Simulation summary

## amorphous HfO2 with 6.7 OH/nm², reaction Hf(NMe2)4 → HfC8H24N4(H)* (in which the surface's O-H bond parts, with what it took from the surface in brackets; Hf(NMe2)4 = tetrakis(dimethylamido)hafnium) at a full inhibitor layer of isopropanol (bound by iPrOH + OH* → C3H7O* + H2O; 5.0 per nm²), less one molecule per cell,, A = 1.19 nm² per cell
optB88-vdW//r2SCAN+rVV10 results
remark: not checked against measurements; one patch of a glass that a learned potential made
transition-state energy referenced to the reactants at infinite separation: 0.07 eV
surface reaction barrier starting from the adsorbed state: 1.01 eV
reaction energy to the adsorbed products, relative to the separated reactants: -0.05 eV

## bare W(110), reaction MoCl5 → MoCl5* (between the inhibitors) at a full inhibitor layer of CF3C2H4SH (bound by CF3C2H4SH → C3H4SF3* + ½ H2; 6.1 per nm²), less one molecule per cell,, 1.48 nm² cell
r2SCAN+rVV10 results
remark: not checked against measurements; the inhibitors move aside, over an unknown barrier; the reference layer relaxed to a lower form; the top may be a constrained point on the way into the layer
transition-state energy referenced to the reactants at infinite separation: 0.61 eV
surface reaction barrier starting from the adsorbed state: 1.18 eV

## amorphous Al2O3 with 7.2 OH/nm², reaction O-[C4H11Si]* + MoO2Cl2 → O-MoOCl2(O[C4H11Si])* at a full inhibitor layer of butylsilane (bound by SiH3(nBu) + H* → SiC4H11* + H2; 2.7 per nm²), less one molecule per cell,, A = 1.11 nm² per cell
ωB97M-V//r2SCAN+rVV10 results
remark: not checked against measurements; an unconfirmed saddle; one patch of a glass that a learned potential made; the slab has a lower form; the top may be a constrained point on the way into the layer
transition-state energy referenced to the reactants at infinite separation: -0.11 eV
surface reaction barrier starting from the adsorbed state: 0.62 eV

## clean (100) surface of TiN, reaction W(CO)6 → W(CO)5* + CO* at a full inhibitor layer of aniline (bound by aniline → C6H6N* + ½ H2; 4.5 per nm²), A = 1.78 nm² per cell
optB88-vdW//r2SCAN+rVV10 results
remark: not checked against measurements; an unconfirmed saddle
transition-state energy referenced to the reactants at infinite separation: 1.87 eV
TS energy on the inhibited surface relative to that on the uninhibited surface, each at its best site: 2.72 eV

## clean Ru(0001), reaction HfCp2Me2 → C12H15Hf* + H* (by C-H scission; HfCp2Me2 = bis(cyclopentadienyl)dimethylhafnium) at a full inhibitor layer of trimethoxy(propyl)silane (bound by Si(nPr)(OMe)3 → SiC6H15O3* + ½ H2; 1.9 per nm²), A = 1.57 nm² per cell
optB88-vdW//r2SCAN+rVV10 results
remark: not checked against measurements; an unconfirmed saddle; the inhibitors move aside, over an unknown barrier
transition-state energy referenced to the reactants at infinite separation: 0.79 eV
surface reaction barrier starting from the adsorbed state: 1.63 eV
TS energy on the inhibited surface relative to that on the uninhibited surface, each at its best site: 1.75 eV

## bare Cu(111), reaction NiCp2 → C10H9Ni* + H* (by C-H scission; NiCp2 = bis(cyclopentadienyl)nickel) at a full inhibitor layer of aniline (bound by aniline → C6H6N* + ½ H2; 5.4 per nm²), 1.48 nm² cell
rev-vdW-DF2//r2SCAN+rVV10 results
remark: not checked against measurements; a surface atom is drawn up, over an unknown barrier; from a constrained structure, not a true saddle; its electronic state is in doubt
transition-state energy referenced to the reactants at infinite separation: 2.48 eV
surface reaction barrier starting from the adsorbed state: 2.85 eV
TS energy on the inhibited surface relative to that on the uninhibited surface, each at its best site: 2.35 eV

## amorphous SiO2 with 4.1 OH/nm², reaction O-H* + Ru(tmm)(CO)3 → O-Ru(CO)3(tmm·H)* (Ru(tmm)(CO)3 = tricarbonyl(trimethylenemethane)ruthenium) at a full inhibitor layer of (dimethylamino)dimethyl(octyl)silane (bound by SiMe2(nOct)(NMe2) + H* → SiC10H23* + C2H7N; 2.8 per nm²), less one molecule per cell,, A = 1.45 nm² per cell
HSE06-D3(BJ)//r2SCAN+rVV10 results
remark: not checked against measurements; one patch of a glass that a learned potential made; the reference layer relaxed to a lower form; the slab has a lower form
transition-state energy referenced to the reactants at infinite separation: 1.01 eV
surface reaction barrier starting from the adsorbed state: 1.67 eV
TS energy on the inhibited surface relative to that on the uninhibited surface, each at its best site: 0.89 eV
reaction energy to the adsorbed products, relative to the separated reactants: -0.35 eV

## a-MoO3 surface (4.1 OH nm⁻²) representing the native oxide of molybdenum, reaction O-H* + MoO2Cl2 → O-MoO2Cl* + HCl at a full inhibitor layer of pyridine (bound by pyridine → C5H4N* + H*; 2.0 per nm²), A = 1.46 nm² per cell
optB88-vdW//r2SCAN+rVV10 results
remark: not checked against measurements; from a constrained structure, not a true saddle; one patch of a glass that a learned potential made
transition-state energy referenced to the reactants at infinite separation: -1.06 eV
TS energy on the inhibited surface relative to that on the uninhibited surface, each at its best site: -1.06 eV

## bare cubic TaN(100), distorted, reaction MoOCl4 → MoOCl3* + Cl*, A = 1.54 nm² per cell
optB88-vdW//r2SCAN+rVV10 results
remark: r2SCAN+rVV10 missed its lab check on barriers; a structure isn't fully relaxed; its electronic state is in doubt; other bonds change too; the ideal slab's distortion is peculiar to this cell
transition-state energy referenced to the reactants at infinite separation: -6.54 eV
largest barrier from any local minimum along the path: 0.44 eV

## disordered RuO2 layer on Ru(0001), with 3.8 OH per nm² (a model of ruthenium's native oxide), reaction AlMe3 → C3H8Al* + H* (by C-H scission; AlMe3 = trimethylaluminium), 1.57 nm² cell
RPBE//r2SCAN+rVV10 results
remark: r2SCAN+rVV10 missed its lab check on barriers; a structure isn't fully relaxed; its electronic state is in doubt; one patch of a glass that a learned potential made; other bonds change too; the reference surface relaxed to a lower form
transition-state energy referenced to the reactants at infinite separation: 0.66 eV
largest barrier from any local minimum along the path: 1.69 eV

## bare Co(0001), reaction [C4H9O3P]H* + MoO2Cl2 → [C4H9O3P]MoOCl2(OH)* at a full inhibitor layer of butylphosphonic acid (bound by BuPO3H2 → PC4H10O3* + ½ H2; 5.4 per nm²), less one molecule per cell,, 1.47 nm² cell
r2SCAN+rVV10 results
remark: not checked against measurements; the top may be a constrained point on the way into the layer
transition-state energy referenced to the reactants at infinite separation: -0.08 eV

## bare Mo(110), reaction ZnEt2 → C4H9Zn* + H* (by C-H scission; ZnEt2 = diethylzinc) at a full inhibitor layer of butanethiol (bound by BuSH → C4H9S* + ½ H2; 5.9 per nm²), 1.54 nm² cell
optB88-vdW//r2SCAN+rVV10 results
remark: not checked against measurements; the inhibitors move aside, over an unknown barrier; the top may be a constrained point on the way into the layer
transition-state energy referenced to the reactants at infinite separation: 1.90 eV
TS energy on the inhibited surface relative to that on the uninhibited surface, each at its best site: 3.30 eV